Computed values

Within LDA, PuB2C (R-3m) (remark: doubtful: it includes the strain energy of another functional's geometry) is found to have an energy of formation of -0.43 eV per atom. Within r2SCAN, the neutral point defect Li(i) in In6GaP4As3 (Cm) (28-atom supercell, referenced to the pure elements) is found to have a defect formation energy of 0.14 eV. The neutral point defect v(Rh) (next to 3 Ge and 8 Zn) in Rh2Zn4GeSi (P-6m2) (calculated in a cell of 32 atoms) was studied in r2SCAN, where its mean outward shift of the defect site's first shell of neighbours equals -0.066 Å and its largest shift of a host atom equals 0.238 Å. Within r2SCAN, the point defect Se(Si) in Mg2Si (Fm-3m) (substituted fraction x = 1/16) (remark: doubtful) is found to have a substitution energy of -0.89 eV.